Computed values

TiAl₂Si (I4/mmm, tetragonal) by DFT (r2SCAN) → mean interband ε2 from 800 to 2500 nm 30
NaAlSi3O8 (Pc) by DFT (r2SCAN) → mean Bader charge (Na) 0.91 e, mean Bader charge (Al) 2.58 e, mean Bader charge (Si) 3.35 e, mean Bader charge (O) -1.69 e
CeCdPa₂O₈ (I4̄m2, tetragonal) by DFT (r2SCAN) → calculated least direct gap with spin-orbit coupling 1.96 eV
YAuGe (P6̄2m, hexagonal) by DFT (r2SCAN) → mean Bader charge (Y) 1.72 e, mean Bader charge (Au) -0.93 e, mean Bader charge (Ge) -0.79 e
TiAuGaAl (Pmmm, orthorhombic) by DFT (r2SCAN) → absorption of a small sphere in water (400 to 700 nm) 14 μm²/μm³, absorption of a small sphere in water (700 to 1350 nm) 6.0 μm²/μm³
YCuAl₂ (Cmcm, orthorhombic) by DFT (r2SCAN) → electrons per atom (filled shells, Y 4d) 2.1, band centre from the Fermi level (filled shells, Y 4d) -1.97 eV, electrons per atom (filled shells, Cu 3d) 9.7, band centre from the Fermi level (filled shells, Cu 3d) -3.65 eV, electrons per atom (filled shells, Al 3p) 2.4, band centre from the Fermi level (filled shells, Al 3p) -2.65 eV
C₁₈H₁₃Br₂Cl (C2, monoclinic) by r2SCAN+rVV10 → energy above hull 148 meV/atom, cohesive energy 5.11 eV/atom, density 1.80 g/cm³
CsCrP₂O₂Se₄S (C2, monoclinic) by r2SCAN+rVV10 → magnetic moment 0.00 μB/atom